tetragonal rutile stannic oxide, Sn vacancy defect, charge -3, spin 1/2, about C1 symmetry, nucleus: Sn with 6 O at 1.96 to 2.11 Å, 3.84 Å from the atom with the most spin by HSE06 hybrid DFT (remark: the isotropic part lacks core polarization) => tin-119 hyperfine tensor eigenvalue with the smallest absolute value 11.1 MHz, intermediate-magnitude principal value of the ¹¹⁹Sn hyperfine tensor 12.5 MHz, principal ¹¹⁹Sn hyperfine coupling constant of largest magnitude 12.8 MHz
gas-phase dissociation SbH2(OiPr) → SbH2 + OiPr by B2GP-PLYP-D3(BJ)//ωB97X-D3(BJ) (remark: not checked against measurements) => BDE at 0 K 2.82 eV
4H-SiC(0001), with one H on each top Si atom, after replacing 6.1 H per nm² by F, reaction H(surface) + HF(g) → F(surface) + H2(g), 0.98 nm² cell by RPBE//r2SCAN+rVV10 (remark: r2SCAN+rVV10 missed its lab check on metals; on the hexagonally stacked one of this polytype's two terraces) => mean energy of reaction for building up this coverage from zero -1.09 eV, mean ΔE_rxn from 3.1 nm⁻² up to this coverage -1.07 eV
amorphous indium gallium zinc oxide with an atomic ratio of In:Ga:Zn = 1:3:2, O atom (neighbours Ga at 1.86 Å (which has 4 O), Ga at 1.99 Å (4 O), Zn at 2.00 Å (4 O), In at 2.38 Å (5 O); 2.38 Å from the defect) at an O vacancy holding one H (charge +1; as H on metal; the missing O was bonded to 2 In and 1 Ga; nearest metals Ga at 1.8 Å, In at 2.1 Å, In at 2.2 Å, Ga at 3.1 Å and Ga at 3.2 Å) by r2SCAN meta-GGA (remark: not checked against measurements; a learned potential made the glass; without the cell's charged background, about 0.2 eV higher per unit of positive charge; with the core hole its sign may differ) => initial-state ΔBE(O 1s) vs. the O mean in the defect-free film 0.78 eV, initial-state oxygen 1s core-electron binding energy minus that of the same atom without the defect 0.60 eV
the reaction Ti(N(CH3)2)2* + H* → Ti(N(CH3)2)* + HN(CH3)2* on Al-terminated γ-TiAl(110) by rev-vdW-DF2 (remark: this method puts whole depositions too far uphill) => energy of reaction with all species adsorbed separately 1.11 eV
gas-phase reaction SiH3(NHMe) → SiH2 + MeNH2 by CCSD(T)//PBE0-D3(BJ) (remark: not checked against measurements) => reaction enthalpy at 298 K 271.3 kJ mol⁻¹
α-quartz silicon dioxide [P3_221, trigonal], vacancy–H complex (Vac_Si–H_i), charge +1, C1 symmetry, local vibrational mode: the 2nd highest of 3 found about its light atoms, mainly a stretch of O-O by r2SCAN meta-GGA (remark: its lab check passed, but had no case like this; further local modes may be missing; may depend on the cell's size and k-points) => Δω_harm (¹⁶O → ¹⁸O at the defect O) -46.2 cm⁻¹, ν_harm(¹⁸O) − ν_harm(¹⁶O) for substitution of one oxygen atom 1.21 Å from the O of the defect -46.0 cm⁻¹
gas-phase reaction CoBr3 → CoBr2 + Br by a collision-limit estimate on r2SCAN-D4//PBE0-D3(BJ) (remark: not checked against measurements) => log10 of an upper bound on the high-pressure rate constant in s⁻¹ at 200 °C -6.1, log10 of an upper bound on the high-pressure rate constant in s⁻¹ at 300 °C -2.3, log10 of an upper bound on the high-pressure rate constant in s⁻¹ at 400 °C 0.4
tetragonal lanthanum platinum borocarbide (LaPt2B2C) [I4/mmm, tetragonal], r2SCAN structure by DFT (PBEsol) => G/A (ballistic) across (001) 0.637 ×10¹⁵ S/m², G/A (ballistic) across (100) 0.536 ×10¹⁵ S/m², G/A (ballistic) across (110) 0.557 ×10¹⁵ S/m², G/A (ballistic) across (101) 0.557 ×10¹⁵ S/m², G/A (ballistic) across (111) 0.572 ×10¹⁵ S/m²
a regular Si-Si bond with added 2 H near the interface of SiO2 on Si(001) (model 2), 1.9 Å into the Si from interface 1 by HSE06 hybrid DFT (remark: one site in one model) => net spin polarization N↑ − N↓ in charge state +1 1 μ_B, largest atomic Hirshfeld spin population, on Si, charge state +1 0.45 μ_B
otherwise H-saturated Si(001)(2×1) containing rebonded SB steps, reaction Si2H5* + H* → SiH2* + SiH4(g) (elimination from an adsorbed fragment; the group's SiH3 leaves with the other site's H) at two neighbouring rebonded atoms at a step's foot (Si-Si2H5 and Si-H), 4.73 nm² cell by HSE06-D3(BJ)//r2SCAN+rVV10 (remark: not checked against measurements) => activation barrier 2.58 eV, E_a,rev (from adsorbed products) 1.53 eV
clean Cu(111) surface, reaction [C5H3N]H* + RuO4 → [C5H3N]ORuO2(OH)* at a full inhibitor layer of pyridine (bound by pyridine → C5H4N* + ½ H2; 4.7 per nm²), 1.48 nm² cell by r2SCAN+rVV10 (remark: not checked against measurements) => transition-state energy referenced to the reactants at infinite separation -0.90 eV, surface reaction barrier starting from the adsorbed state 1.81 eV, reaction energy from the separated reactants to the adsorbed products -2.47 eV
threefold-coordinated As atom (two Ga neighbors, one Al neighbor, one dangling bond) near the Al2O3/As-terminated GaAs(001) interface, 1.0 Å into the GaAs from interface 2, the lower As-terminated (001) face of GaAs against Al2O3, total charge 0, reaction: As• + H2O → As-OH + H by r2SCAN+rVV10 (remark: one path at one site in one model; the released atom ends up bonded, not free; an end point may not be fully relaxed; more than one step, with one saddle converged; the products have a lower arrangement; not checked against measurements) => activation energy for the reverse reaction, E_a,r 0.03 eV
AlH(CH3)2Cl(ads) → AlH(CH3)Cl(ads) + CH3(ads) on mixed-terminated (Al/Ir) IrAl(110) by optB88-vdW//rev-vdW-DF2 (remark: the same calculation in rev-vdW-DF2 missed its lab check; a bond is so stretched that an adsorbate may be little more than its pieces; the barrier may be far too high, as the path may not begin at the reactant's lowest pose; no saddle, as the path falls straight to the products) => peak energy of the proposed reaction pathway with respect to the adsorbed reactant 0.24 eV
gaseous TiCl3(PH3), name: trichloro(phosphine)titanium by ωB97M-V//ωB97X-D3(BJ) (remark: not checked against measurements) => adiabatic electron affinity 2.01 eV
Mo(PhEt) adsorbed on Mo(110), PhEt: ethylbenzene by rev-vdW-DF2 => shortest adsorbate-surface Mo-Mo bond length 2.39 Å, nearest-neighbour C_ads–Mo_surf distance 2.19 Å, largest C-C bond length inside the adsorbate 1.53 Å, d(Mo–C) in the adsorbate 2.46 Å, d(Mo–H) in the adsorbate 2.12 Å